First-principles data

With DFT-r2SCAN, we obtain for Co5Mo in #189 (remark: doubtful) a theoretical E_g of 0.0 eV.
With PET-MAD-S 1.6 (machine-learned potential), we obtain for FrKBr2 in R-3m a cell volume per atom of 44 Å³/atom.
With HSE06+D3(BJ), we obtain for Ga2SeS in #1 a cell volume per atom of 22 Å³/atom.
Calculations on BeCd3Te4 in R3m with DFT-PBEsol yield an E_f of -0.3 eV per atom.
Calculations on H4GeNCl3 in R3 (at 2 GPa) with HSE06+D3 yield a volumetric strain of -15.15 %.
With PET-MAD-S 1.6 (machine-learned potential), we obtain for AlGa5P3N3 in #156 a stiffness matrix element C44 of 59.58 GPa, a ν_H of 0.260, a Vickers hardness H_V from an empirical formula of 10.06 GPa, a polycrystalline longitudinal elastic wave velocity v_l of 6.718 km/s, a shear sound speed (polycrystalline) of 3.829 km/s and a Θ_D (elastic) of 507.6 K.
Calculations on Zn6S3SeTe2 in #156 with PET-OMAD-S (machine-learned potential) yield a lowest zone-center optical phonon frequency (negative if imaginary) of 30.16 cm⁻¹, an average κ_L at room temperature of 6.890 W/m·K, a κ_ph(300 K) perpendicular to the c axis of 7.420 W/m·K, a c-axis κ_lat at room temperature of 5.829 W/m·K and a mean phonon thermal conductivity κ_ph at room temperature, excluding phonon-isotope scattering of 7.122 W/m·K.
With DFT-r2SCAN, we obtain for HgZn4MgO6 in #5 a directionally averaged hole effective mass (harmonic mean) of 1.035 m₀.
With DFT-PBEsol, we obtain for Zn2Ti in #164 a ρλ figure of merit for c-axis transport of 24.01 10⁻¹⁶ Ω m².
Calculations on NbSi in #221 with DFT-PBEsol yield a theoretical E_g of 0.0 eV.
With DFT-PBEsol, we obtain for Cd3BeS2Se2 in #160 a cell volume per atom of 19 Å³/atom.
Calculations on Mg3BaS4 in #194 with DFT-r2SCAN yield a lowest zone-center optical phonon frequency (negative if imaginary) of 39.70 cm⁻¹, an average electronic part of the relative permittivity of 5.144, a mean long-wavelength refractive index of 2.268 and an optical anisotropy Δn (n_e − n_o) of 0.080.